{"compound": "W(110) (clean surface)", "system": "reaction Mo(CO)6 → Mo(CO)5* + CO* at a full inhibitor layer of (dimethylamino)trimethylsilane (bound by SiMe3(NMe2) → SiC5H14N* + ½ H2; 2.0 per nm²), less one molecule per cell,, simulation cell cross-section 1.48 nm²", "method": "optB88-vdW//r2SCAN+rVV10", "remark": "not checked against measurements; other bonds change too", "reaction energy before product desorption, relative to the separated reactants [eV]": -5.37}
{"compound": "α-quartz SiO2(0001) with 9.7 geminal silanols per nm²", "system": "etch step (*O)SiF3 + HBr(g) → *OH + SiBrF3(g) (HBr breaking the last Si-O back bond; once the site has reacted with 1 HF), 1.44 nm² cell", "method": "HSE06-D3(BJ)//r2SCAN+rVV10", "remark": "not checked against measurements", "binding energy of the reactant to the surface (negative if bound) [eV]": -0.27, "reaction energy from separated reactants to separated products [eV]": 0.30, "reaction energy before product desorption (relative to isolated reactants) [eV]": -0.11, "energy required to desorb the volatile reaction product [eV]": 0.42}
{"compound": "TiN (100), bare", "system": "reaction [C4H9S]* + MoO2Br2 → Br* + [C4H9S]MoO2Br at a full inhibitor layer of butanethiol (bound by BuSH → C4H9S* + ½ H2; 5.6 per nm²), simulation cell cross-section 1.78 nm²", "method": "rev-vdW-DF2//r2SCAN+rVV10", "remark": "not checked against measurements; other bonds change too; the reference layer relaxed to a lower form", "reaction energy from the separated reactants to the separated products [eV]": 0.84}
{"compound": "NbNiSi", "space_group": "Pnma, #62", "system": "structure optimized with r2SCAN, axes chosen so that c > a > b", "method": "r2SCAN + SOC + Boltzmann transport with a constant mean free path", "remark": "not checked against measurements", "Δρ_⊥/ρ_0 (orbital, averaged over three axes, Bλ = 100 T·nm) [%]": 3.4, "Δρ_⊥/ρ_0 (orbital, averaged over three axes, Bλ = 1000 T·nm) [%]": 70, "longitudinal Lorentz-force magnetoresistance Δρ/ρ_0 (three-axis mean, B × mean free path = 100 T nm) [%]": 1.4, "longitudinal Lorentz-force magnetoresistance Δρ/ρ_0 (three-axis mean, B × mean free path = 1000 T nm) [%]": 21}
{"compound": "corundum (Al2O3)", "system": "O vacancy (V(O)), net magnetization 1 μB (q = -1), 0 μB (q = -2)", "method": "r²SCAN", "remark": "one charge is never the lowest (negative U); one charge would lose its carrier to a band; this method missed its lab check", "charge-state transition level (-/2-) referenced to the VBM [eV]": 7.17, "charge-state transition level (-/2-) under the CBM [eV]": -0.02}
{"compound": "initially adsorbate-free β-Ga2O3(010) surface in a rearranged configuration, at an adsorbed HCl loading of 7.3/nm²", "system": "1.37 nm^2 surface supercell", "method": "HSE06//r2SCAN+rVV10", "remark": "a rebuilt layer, which a real surface needn't reach", "HOMO level of the slab's upper half relative to vacuum [eV]": -8.90, "local LUMO energy in the slab's upper half (vacuum level as zero) [eV]": -3.91}
{"compound": "wurtzite-structure AlN containing 16.7 at.% calcium and 16.7 at.% zirconium relative to total cations", "system": "(0001) film, in-plane biaxial strain 0%, a single quasi-random Al32Ca8Zr8N48 configuration", "method": "LDA", "remark": "the same calculation in r2SCAN+rVV10 missed its lab check", "piezoelectric coupling coefficient k_t^2 [%]": 14.7}
{"compound": "wurtzite AlN with B on 4.17% of the cation sites", "system": "(0001) film at -1% biaxial strain, one quasi-random Al46B2N48 cell, single domain", "method": "r²SCAN", "remark": "the same calculation in r2SCAN+rVV10 missed its lab check", "piezoelectric strain coefficient d33,f of a clamped thin film, normal to the film plane [pm/V]": 2.92}
{"compound": "amorphous Si3N4 with 4.3×10¹⁴ cm⁻² NH2 and 4.3×10¹⁴ cm⁻² NH", "system": "reaction [C5H7O2]* + HfI4 → I* + [C5H7O2]HfI3 at a full inhibitor layer of acetylacetone (enol) (bound by Hacac + NH2* → C5H7O2* + NH3; 3.4 per nm²), 1.16 nm² supercell, gas pressure 10 Pa", "method": "transition-state theory on r2SCAN+rVV10", "remark": "not checked against measurements; a higher saddle may lie on the way; its edge-sharing tetrahedra may be unusually reactive; one patch of a glass that a learned potential made; the slab has a lower form; with estimated vibrations", "log10 of the net rate per site in s⁻¹ at 150 °C, ignoring competing reactions": -33.7, "log10 of the net rate per site in s⁻¹ at 250 °C, ignoring competing reactions": -26.4, "log10 of the net rate per site in s⁻¹ at 350 °C, ignoring competing reactions": -22.6}
{"compound": "hybrid organosilica glass (SiCOH) with CH2 substituted for one in four bridging oxygens (simulation cell Si32C16O48H32)", "system": "one H2 molecule, at the bottleneck of one simulation cell, centered 1.87 Å from the nearest atom of the unperturbed glass, shortest guest–host contact H···H 1.93 Å", "method": "r2SCAN+rVV10", "remark": "the glass is a bond-switching model", "hop length d over the migration barrier [Å]": 4.3, "maximum net displacement of a glass atom in the jump over the barrier [Å]": 0.1, "saddle-point energy of that single hop relative to its higher-energy endpoint (lower-precision settings) [eV]": 0.14, "activation energy for that single hop out of the deeper well (coarser computational settings) [eV]": 0.18}
{"compound": "CH3CH(CH3)NCH2 on Al/Ni-terminated NiAl(110)", "method": "rev-vdW-DF2", "remark": "this method missed its lab check on binding energies", "ΔG_ads (harmonic approximation, 200 °C, 10 Pa) [eV]": 0.16, "ΔG_ads (harmonic approximation, 300 °C, 10 Pa) [eV]": 0.45, "ΔG_ads (harmonic approximation, 400 °C, 10 Pa) [eV]": 0.73}
{"compound": "In4 cluster adsorbed on clean AlN(10-10)", "system": "most stable structure located, not reacted with the substrate", "method": "HSE06+D3(BJ)//r2SCAN+rVV10", "remark": "the same calculation in r2SCAN+rVV10 missed its lab check; the program warned about an electronic state", "binding energy per atom relative to isolated adatoms (positive = bound) [eV]": 0.38}
{"compound": "the reaction NH3* → NH2* + H* on Rh(111) precovered with 7.9 NH per nm²", "system": "1.01 nm² cell", "method": "RPBE//rev-vdW-DF2", "remark": "the layer rearranges into a higher form than its reference, and a lower one may exist", "barrier height from the adsorbed reactant to the transition state [eV]": 1.79, "E_a of the reverse step, with the products adsorbed apart as the reference [eV]": 0.27, "E_TS − E(gas-phase reactant) [eV]": 1.76}
{"compound": "aqueous cleavage of the Si-N bond of Si(SiH3)(NH2)2-NHSiH3 (a cluster model of silicon-rich nitride) by water", "system": "3 additional explicit water molecules, pure water, associative mechanism", "method": "ωB97M-V/SMD//B3LYP-D4", "remark": "this method missed its lab check", "G_rel of the reactant complex (RC) at 25 °C, with the infinitely separated reactants set to zero [kJ/mol]": 16.3, "ΔG‡(TS1) vs. separated reactants (Si–O formation, 25 °C) [kJ/mol]": 73.4, "G(first intermediate, adduct) − G(separated reactants) at 25 °C [kJ/mol]": -8.8, "Gibbs free energy change from the isolated reactants to the second transition state (hydrogen transfer) at 25 °C [kJ/mol]": 36.9, "ΔG(separated reactants → adduct Int2) at 25 °C [kJ/mol]": 32.4, "G_rel of the 3rd intermediate (adduct, T = 25 °C, zero at isolated reactants) [kJ/mol]": 13.5}
{"compound": "a-SiCN:H with 21 at.% H (modeled as Si46N32C26H28)", "system": "reaction Si-N + H2O → Si-OH + H-N of one molecule with one Si-N bond, bond with the minimum transition-state energy among those sampled", "method": "rev-vdW-DF2 on r2SCAN+rVV10 geometries", "remark": "barely checked against measurements; the glass is a bond-switching model; this glass's gap and easiest reactions may be those of defects; probably about 0.2 eV too low, to judge by coupled cluster on molecules", "energy barrier relative to the most stable pre-reaction complex at the bond [eV]": 0.54}
{"compound": "reaction Ti(NH2)(g) + e⁻ → Ti(g) + NH2⁺(g) + 2e⁻", "method": "CCSD(T)//ωB97X-D3(BJ)", "remark": "not checked against measurements; a ground state's spin is unsure", "0 K thermochemical threshold energy [eV]": 14.38}
{"compound": "Cu(111) (clean surface)", "system": "reaction [C4H9S]* + RuCp2 → C5H5* + [C4H9S]Ru(C5H5) (RuCp2 = bis(cyclopentadienyl)ruthenium) at a full inhibitor layer of butanethiol (bound by BuSH → C4H9S* + ½ H2; 6.1 per nm²), less one molecule per cell,, simulation cell cross-section 1.48 nm²", "method": "r2SCAN+rVV10", "remark": "not checked against measurements", "reaction energy from the separated reactants to the separated products [eV]": 2.83}
{"compound": "molybdenite (MoS2)", "space_group": "P6_3/mmc, #194", "system": "H interstitial (H(i)), 2H polytype, at the measured lattice, charge 0, Cs symmetry, local vibrational mode: the 2nd highest of 3, a bend or wag of H across its bond to S", "method": "r²SCAN", "harmonic frequency shift Δω for ³⁴S substituting for one ³²S at a distance of 1.40 Å from the defect's hydrogen [1/cm]": -0.9}
{"compound": "originally adsorbate-free Si(100) with buckled dimer rows in p(2×2) order, with 13.5 Cl nm⁻² added by adsorption", "system": "reaction Cl(g) → Cl(surface), 1.18 nm^2 surface supercell", "method": "rev-vdW-DF2//r2SCAN+rVV10", "remark": "r2SCAN+rVV10 missed its lab check on metals; a rebuilt layer, which a real surface needn't reach", "ΔE_r averaged over coverage from 0 to this value [eV]": -3.45}
{"compound": "F atom loss from gaseous GeF(NH2)3 to form Ge(NH2)3", "method": "ωB97M-V//ωB97X-D3(BJ)", "remark": "not checked against measurements", "bond cleavage energy at 0 K [eV]": 5.61}
{"compound": "atomic H adsorbed on fluorinated monoclinic HfO2(001), with 7.6 bridging F per nm²", "system": "coverage 0.95 per nm²", "method": "HSE06-D3//r2SCAN+rVV10", "remark": "not checked against measurements; one of several forms of this termination; the surface is metastable, as it has a lower form", "E_slab+ads − E_slab − E_ads,free [eV]": -0.81, "adsorption energy relative to ½ H2 [eV]": 1.46}
{"compound": "amorphous 3:1:2 indium-gallium-zinc oxide", "system": "O atom (bonded to 3 In and 1 Zn at 1.95 to 2.31 Å), defect-free quenched configuration #5", "method": "r²SCAN", "remark": "such values missed their lab check; a learned potential made the glass", "¹⁷O quadrupole coupling constant (C_Q) [MHz]": 2.26, "η (EFG)": 0.64}
{"compound": "monoclinic (P21/c) ZrO2 with Y on 6.25% of the cation sites and compensating vacancies on 1.56% of the O sites", "system": "clamped to the polar phase's (001) plane at -3% biaxial strain, in its own lowest orientation, one quasi-random Zr30Y2O63 cell", "method": "LDA", "remark": "not checked against measurements", "smallest of the three pseudocubic lattice parameters [Å]": 4.881, "intermediate pseudocubic lattice parameter [Å]": 5.064, "longest pseudocubic lattice parameter [Å]": 5.424}
{"compound": "isolated neutral Hf–Ta atom pair", "system": "lowest potential curve found, separated-atom asymptote set to zero", "method": "scalar-relativistic ωB97M-V", "remark": "not checked against measurements; lacks spin-orbit coupling, which matters here", "pair potential V(r) at r = 1.8 Å [eV]": 2.685, "pair potential V(r) at r = 2 Å [eV]": -0.593, "pair potential V(r) at r = 2.2 Å [eV]": -1.698}